Calculated properties

Sc₂GeSiO₇ in Cm | SevenNet-l3i5 (machine-learned potential) | shear modulus (Hill average): 59.59 GPa | Young's modulus (Hill average): 157.5 GPa | Poisson's ratio (Hill average): 0.322 | longitudinal speed of sound in a polycrystal: 7.819 km/s | transverse speed of sound in a polycrystal: 4.010 km/s | elastic Debye temperature: 578.8 K
GeSi₂N₄ in P2₁/m, (010) face, thickness t = 4.5 Å | DFT-PBE | surface energy: 2.50 J/m2
HgSnCO in R3m | SevenNet-0 (machine-learned potential) (remark: without LO-TO splitting) | highest zone-center phonon: 630 cm-1
Sc₆In₂GaN₉ in P-31m, neutral N-site vacancy (VN) (site 1 of 3), 36-atom cell, chemical potentials of the pure elements | DFT-PBEsol (remark: doubtful: it includes the strain energy of another functional's geometry) | formation energy: 2.76 eV
BaSr₂Ti₃O₉ in P-3m1 | PW91 | calculated widest gap near the Fermi level: 1.760 eV | calculated gap between filled and empty levels: 1.760 eV
Remeika phase La₃Co₄Sn₁₃, Zn at the Sn position (ZnSn) (12-fold site), on 1 of 26 sublattice sites | DFT-r2SCAN | density of states within about 0.4 eV of the Fermi level: 0.371 states/eV per atom
titania (TiO₂) in Pnma, (001) face, thickness t = 4.5 Å | MACE-MPA-0 (machine-learned potential) | surface energy: 0.86 J/m2 [measured: TiO2 (rutile, P42/mnm): mean surface energy 2.2 J/m² (surface enthalpy)]
MgCdSe2 in P3m1, (11-20) surface, 6.5 Å film | DFT-PBE | calculated band gap: 2.17 eV